DFT results

crystal, system, method, result
chlorine–lanthanum neutral-atom pair in isolation, in the lowest electronic state located, scalar-relativistic r2SCAN, energy spacing of the two most stable electronic configurations identified at an interatomic distance of 2.2 Å 0.29 eV
chlorine–calcium neutral-atom pair in isolation, in the lowest electronic state located, scalar-relativistic r2SCAN, energy spacing of the two most stable electronic configurations identified at an interatomic distance of 1.2 Å 0.36 eV; energy spacing of the two most stable electronic configurations identified at an interatomic distance of 1.3 Å 0.89 eV
an isolated pair of neutral Ru and Pd atoms, lowest electronic state found, scalar-relativistic r2SCAN, energy spacing of the two most stable electronic configurations identified at an interatomic distance of 0.35 Å 0.49 eV; energy spacing of the two most stable electronic configurations identified at an interatomic distance of 0.45 Å 0.39 eV; energy spacing of the two most stable electronic configurations identified at an interatomic distance of 0.5 Å 0.66 eV; energy spacing of the two most stable electronic configurations identified at an interatomic distance of 0.6 Å 0.24 eV; energy spacing of the two most stable electronic configurations identified at an interatomic distance of 0.7 Å 0.71 eV; energy spacing of the two most stable electronic configurations identified at an interatomic distance of 0.8 Å 0.62 eV
an isolated pair of neutral He and Tc atoms, lowest electronic state found, scalar-relativistic r2SCAN, energy spacing of the two most stable electronic configurations identified at an interatomic distance of 1.5 Å 0.19 eV; energy spacing of the two most stable electronic configurations identified at an interatomic distance of 1.6 Å 0.17 eV; energy spacing of the two most stable electronic configurations identified at an interatomic distance of 1.8 Å 0.05 eV; energy spacing of the two most stable electronic configurations identified at an interatomic distance of 2 Å 0.04 eV; energy spacing of the two most stable electronic configurations identified at an interatomic distance of 2.2 Å 0.09 eV; energy spacing of the two most stable electronic configurations identified at an interatomic distance of 2.4 Å 0.12 eV
an isolated pair of neutral Ne and Tc atoms, lowest electronic state found, scalar-relativistic r2SCAN, energy spacing of the two most stable electronic configurations identified at an interatomic distance of 2.6 Å 0.16 eV; energy spacing of the two most stable electronic configurations identified at an interatomic distance of 2.8 Å 0.16 eV
yttrium–lanthanum neutral-atom pair in isolation, in the lowest electronic state located, scalar-relativistic r2SCAN, energy spacing of the two most stable electronic configurations identified at an interatomic distance of 1.1 Å 0.06 eV; energy spacing of the two most stable electronic configurations identified at an interatomic distance of 1.2 Å 0.67 eV; energy spacing of the two most stable electronic configurations identified at an interatomic distance of 1.3 Å 0.72 eV; energy spacing of the two most stable electronic configurations identified at an interatomic distance of 1.4 Å 0.64 eV; energy spacing of the two most stable electronic configurations identified at an interatomic distance of 1.5 Å 0.78 eV; energy spacing of the two most stable electronic configurations identified at an interatomic distance of 1.6 Å 0.72 eV
rubidium–barium neutral-atom pair in isolation, in the lowest electronic state located, scalar-relativistic r2SCAN, energy spacing of the two most stable electronic configurations identified at an interatomic distance of 1.2 Å 0.09 eV; energy spacing of the two most stable electronic configurations identified at an interatomic distance of 1.3 Å 0.18 eV; energy spacing of the two most stable electronic configurations identified at an interatomic distance of 1.4 Å 0.65 eV; energy spacing of the two most stable electronic configurations identified at an interatomic distance of 1.5 Å 0.25 eV; energy spacing of the two most stable electronic configurations identified at an interatomic distance of 1.6 Å 0.20 eV; energy spacing of the two most stable electronic configurations identified at an interatomic distance of 1.8 Å 0.29 eV
argon–ruthenium neutral-atom pair in isolation, in the lowest electronic state located, scalar-relativistic r2SCAN, energy spacing of the two most stable electronic configurations identified at an interatomic distance of 3 Å 0.06 eV; energy spacing of the two most stable electronic configurations identified at an interatomic distance of 3.25 Å 0.04 eV
zinc–zirconium neutral-atom pair in isolation, in the lowest electronic state located, scalar-relativistic r2SCAN, energy spacing of the two most stable electronic configurations identified at an interatomic distance of 2.2 Å 0.57 eV; energy spacing of the two most stable electronic configurations identified at an interatomic distance of 2.4 Å 0.36 eV; energy spacing of the two most stable electronic configurations identified at an interatomic distance of 2.6 Å 0.23 eV
oxygen–yttrium neutral-atom pair in isolation, in the lowest electronic state located, scalar-relativistic r2SCAN, energy spacing of the two most stable electronic configurations identified at an interatomic distance of 0.25 Å 0.99 eV; energy spacing of the two most stable electronic configurations identified at an interatomic distance of 0.3 Å 0.92 eV; energy spacing of the two most stable electronic configurations identified at an interatomic distance of 0.35 Å 0.65 eV; energy spacing of the two most stable electronic configurations identified at an interatomic distance of 0.4 Å 0.65 eV; energy spacing of the two most stable electronic configurations identified at an interatomic distance of 0.45 Å 0.82 eV; energy spacing of the two most stable electronic configurations identified at an interatomic distance of 0.5 Å 0.89 eV
gallium–lutetium neutral-atom pair in isolation, in the lowest electronic state located, scalar-relativistic r2SCAN, energy spacing of the two most stable electronic configurations identified at an interatomic distance of 2 Å 0.27 eV; energy spacing of the two most stable electronic configurations identified at an interatomic distance of 2.2 Å 0.68 eV; energy spacing of the two most stable electronic configurations identified at an interatomic distance of 2.4 Å 0.83 eV
an isolated pair of neutral Al and Hg atoms, lowest electronic state found, scalar-relativistic r2SCAN, energy spacing of the two most stable electronic configurations identified at an interatomic distance of 1.2 Å 0.25 eV; energy spacing of the two most stable electronic configurations identified at an interatomic distance of 1.3 Å 0.06 eV; energy spacing of the two most stable electronic configurations identified at an interatomic distance of 1.4 Å 0.30 eV; energy spacing of the two most stable electronic configurations identified at an interatomic distance of 1.5 Å 0.50 eV; energy spacing of the two most stable electronic configurations identified at an interatomic distance of 1.6 Å 0.67 eV; energy spacing of the two most stable electronic configurations identified at an interatomic distance of 1.8 Å 0.99 eV
helium–mercury neutral-atom pair in isolation, in the lowest electronic state located, scalar-relativistic r2SCAN, energy spacing of the two most stable electronic configurations identified at an interatomic distance of 0.8 Å 0.40 eV; energy spacing of the two most stable electronic configurations identified at an interatomic distance of 0.9 Å 0.71 eV
an isolated pair of neutral V and Sr atoms, lowest electronic state found, scalar-relativistic r2SCAN, energy spacing of the two most stable electronic configurations identified at an interatomic distance of 2.6 Å 0.30 eV
barium–thallium neutral-atom pair in isolation, in the lowest electronic state located, scalar-relativistic r2SCAN, energy spacing of the two most stable electronic configurations identified at an interatomic distance of 2.4 Å 0.32 eV; energy spacing of the two most stable electronic configurations identified at an interatomic distance of 2.6 Å 0.65 eV; energy spacing of the two most stable electronic configurations identified at an interatomic distance of 2.8 Å 0.77 eV
indium–lead neutral-atom pair in isolation, in the lowest electronic state located, scalar-relativistic r2SCAN, energy spacing of the two most stable electronic configurations identified at an interatomic distance of 2.6 Å 0.93 eV
tantalum–platinum neutral-atom pair in isolation, in the lowest electronic state located, scalar-relativistic r2SCAN, energy spacing of the two most stable electronic configurations identified at an interatomic distance of 1 Å 0.18 eV; energy spacing of the two most stable electronic configurations identified at an interatomic distance of 1.1 Å 0.01 eV; energy spacing of the two most stable electronic configurations identified at an interatomic distance of 1.2 Å 0.03 eV; energy spacing of the two most stable electronic configurations identified at an interatomic distance of 1.3 Å 0.02 eV; energy spacing of the two most stable electronic configurations identified at an interatomic distance of 1.4 Å 0.02 eV; energy spacing of the two most stable electronic configurations identified at an interatomic distance of 1.5 Å 0.02 eV
an isolated pair of neutral V and Kr atoms, lowest electronic state found, scalar-relativistic r2SCAN, energy spacing of the two most stable electronic configurations identified at an interatomic distance of 1.4 Å 0.13 eV; energy spacing of the two most stable electronic configurations identified at an interatomic distance of 1.5 Å 0.23 eV; energy spacing of the two most stable electronic configurations identified at an interatomic distance of 1.6 Å 0.25 eV; energy spacing of the two most stable electronic configurations identified at an interatomic distance of 1.8 Å 0.36 eV; energy spacing of the two most stable electronic configurations identified at an interatomic distance of 2 Å 0.47 eV; energy spacing of the two most stable electronic configurations identified at an interatomic distance of 2.2 Å 0.44 eV
beryllium–indium neutral-atom pair in isolation, in the lowest electronic state located, scalar-relativistic r2SCAN, energy spacing of the two most stable electronic configurations identified at an interatomic distance of 2.2 Å 0.61 eV; energy spacing of the two most stable electronic configurations identified at an interatomic distance of 2.4 Å 0.40 eV
argon–krypton neutral-atom pair in isolation, in the lowest electronic state located, scalar-relativistic r2SCAN, energy spacing of the two most stable electronic configurations identified at an interatomic distance of 1 Å 0.11 eV; energy spacing of the two most stable electronic configurations identified at an interatomic distance of 1.1 Å 0.60 eV; energy spacing of the two most stable electronic configurations identified at an interatomic distance of 1.2 Å 0.25 eV; energy spacing of the two most stable electronic configurations identified at an interatomic distance of 1.3 Å 0.38 eV; energy spacing of the two most stable electronic configurations identified at an interatomic distance of 1.5 Å 0.16 eV
nickel–molybdenum neutral-atom pair in isolation, in the lowest electronic state located, scalar-relativistic r2SCAN, energy spacing of the two most stable electronic configurations identified at an interatomic distance of 0.9 Å 0.80 eV; energy spacing of the two most stable electronic configurations identified at an interatomic distance of 1 Å 0.51 eV; energy spacing of the two most stable electronic configurations identified at an interatomic distance of 1.1 Å 0.31 eV; energy spacing of the two most stable electronic configurations identified at an interatomic distance of 1.2 Å 0.25 eV; energy spacing of the two most stable electronic configurations identified at an interatomic distance of 1.3 Å 0.34 eV; energy spacing of the two most stable electronic configurations identified at an interatomic distance of 1.4 Å 0.44 eV
an isolated pair of neutral Sc and Te atoms, lowest electronic state found, scalar-relativistic r2SCAN, energy spacing of the two most stable electronic configurations identified at an interatomic distance of 1.4 Å 0.20 eV; energy spacing of the two most stable electronic configurations identified at an interatomic distance of 1.5 Å 0.11 eV; energy spacing of the two most stable electronic configurations identified at an interatomic distance of 1.6 Å 0.36 eV; energy spacing of the two most stable electronic configurations identified at an interatomic distance of 1.8 Å 0.94 eV; energy spacing of the two most stable electronic configurations identified at an interatomic distance of 2 Å 0.93 eV; energy spacing of the two most stable electronic configurations identified at an interatomic distance of 2.2 Å 0.79 eV
tellurium–cesium neutral-atom pair in isolation, in the lowest electronic state located, scalar-relativistic r2SCAN, energy spacing of the two most stable electronic configurations identified at an interatomic distance of 1.2 Å 0.79 eV; energy spacing of the two most stable electronic configurations identified at an interatomic distance of 1.3 Å 0.64 eV; energy spacing of the two most stable electronic configurations identified at an interatomic distance of 1.4 Å 0.30 eV; energy spacing of the two most stable electronic configurations identified at an interatomic distance of 1.5 Å 0.06 eV; energy spacing of the two most stable electronic configurations identified at an interatomic distance of 1.6 Å 0.38 eV; energy spacing of the two most stable electronic configurations identified at an interatomic distance of 2.8 Å 0.49 eV
gallium–ruthenium neutral-atom pair in isolation, in the lowest electronic state located, scalar-relativistic r2SCAN, energy spacing of the two most stable electronic configurations identified at an interatomic distance of 0.45 Å 0.41 eV; energy spacing of the two most stable electronic configurations identified at an interatomic distance of 1.4 Å 0.25 eV; energy spacing of the two most stable electronic configurations identified at an interatomic distance of 1.5 Å 0.40 eV; energy spacing of the two most stable electronic configurations identified at an interatomic distance of 1.6 Å 0.47 eV; energy spacing of the two most stable electronic configurations identified at an interatomic distance of 1.8 Å 0.29 eV; energy spacing of the two most stable electronic configurations identified at an interatomic distance of 2 Å 0.08 eV
selenium–tantalum neutral-atom pair in isolation, in the lowest electronic state located, scalar-relativistic r2SCAN, energy spacing of the two most stable electronic configurations identified at an interatomic distance of 1.3 Å 0.82 eV; energy spacing of the two most stable electronic configurations identified at an interatomic distance of 1.4 Å 0.11 eV; energy spacing of the two most stable electronic configurations identified at an interatomic distance of 1.5 Å 0.07 eV; energy spacing of the two most stable electronic configurations identified at an interatomic distance of 1.6 Å 0.16 eV; energy spacing of the two most stable electronic configurations identified at an interatomic distance of 1.8 Å 0.15 eV; energy spacing of the two most stable electronic configurations identified at an interatomic distance of 2 Å 0.11 eV
an isolated pair of neutral Ti and Ru atoms, lowest electronic state found, scalar-relativistic r2SCAN, energy spacing of the two most stable electronic configurations identified at an interatomic distance of 0.3 Å 0.13 eV; energy spacing of the two most stable electronic configurations identified at an interatomic distance of 0.35 Å 0.12 eV; energy spacing of the two most stable electronic configurations identified at an interatomic distance of 0.4 Å 0.66 eV; energy spacing of the two most stable electronic configurations identified at an interatomic distance of 0.45 Å 0.91 eV; energy spacing of the two most stable electronic configurations identified at an interatomic distance of 0.5 Å 0.63 eV; energy spacing of the two most stable electronic configurations identified at an interatomic distance of 0.6 Å 0.36 eV
an isolated pair of neutral Co and Xe atoms, lowest electronic state found, scalar-relativistic r2SCAN, energy spacing of the two most stable electronic configurations identified at an interatomic distance of 2.4 Å 0.03 eV; energy spacing of the two most stable electronic configurations identified at an interatomic distance of 2.6 Å 0.02 eV; energy spacing of the two most stable electronic configurations identified at an interatomic distance of 2.8 Å 0.03 eV
aluminum–technetium neutral-atom pair in isolation, in the lowest electronic state located, scalar-relativistic r2SCAN, energy spacing of the two most stable electronic configurations identified at an interatomic distance of 1.1 Å 0.55 eV; energy spacing of the two most stable electronic configurations identified at an interatomic distance of 1.2 Å 0.31 eV; energy spacing of the two most stable electronic configurations identified at an interatomic distance of 1.3 Å 0.92 eV; energy spacing of the two most stable electronic configurations identified at an interatomic distance of 1.4 Å 0.33 eV; energy spacing of the two most stable electronic configurations identified at an interatomic distance of 1.5 Å 0.06 eV; energy spacing of the two most stable electronic configurations identified at an interatomic distance of 1.6 Å 0.10 eV
arsenic–hafnium neutral-atom pair in isolation, in the lowest electronic state located, scalar-relativistic r2SCAN, energy spacing of the two most stable electronic configurations identified at an interatomic distance of 1.6 Å 0.37 eV; energy spacing of the two most stable electronic configurations identified at an interatomic distance of 1.8 Å 0.90 eV; energy spacing of the two most stable electronic configurations identified at an interatomic distance of 2 Å 0.93 eV; energy spacing of the two most stable electronic configurations identified at an interatomic distance of 2.2 Å 0.77 eV
an isolated pair of neutral Kr and Lu atoms, lowest electronic state found, scalar-relativistic r2SCAN, energy spacing of the two most stable electronic configurations identified at an interatomic distance of 1.2 Å 0.79 eV; energy spacing of the two most stable electronic configurations identified at an interatomic distance of 1.3 Å 0.21 eV; energy spacing of the two most stable electronic configurations identified at an interatomic distance of 1.4 Å 0.67 eV; energy spacing of the two most stable electronic configurations identified at an interatomic distance of 1.5 Å 0.62 eV; energy spacing of the two most stable electronic configurations identified at an interatomic distance of 1.6 Å 0.45 eV; energy spacing of the two most stable electronic configurations identified at an interatomic distance of 1.8 Å 0.25 eV
germanium–cesium neutral-atom pair in isolation, in the lowest electronic state located, scalar-relativistic r2SCAN, energy spacing of the two most stable electronic configurations identified at an interatomic distance of 2.8 Å 0.94 eV
sodium–manganese neutral-atom pair in isolation, in the lowest electronic state located, scalar-relativistic r2SCAN, energy spacing of the two most stable electronic configurations identified at an interatomic distance of 0.15 Å 0.54 eV; energy spacing of the two most stable electronic configurations identified at an interatomic distance of 0.25 Å 0.94 eV; energy spacing of the two most stable electronic configurations identified at an interatomic distance of 0.3 Å 0.07 eV; energy spacing of the two most stable electronic configurations identified at an interatomic distance of 0.6 Å 0.78 eV; energy spacing of the two most stable electronic configurations identified at an interatomic distance of 0.7 Å 0.74 eV; energy spacing of the two most stable electronic configurations identified at an interatomic distance of 1 Å 0.26 eV